| crystal | space group | system | theory | volume [Å³ per atom] |
|---|---|---|---|---|
| Cd2Hg2STe3 | P3m1 | -1% biaxial strain in the (0001) plane | PBE0-1/3+SOC | 31.9 |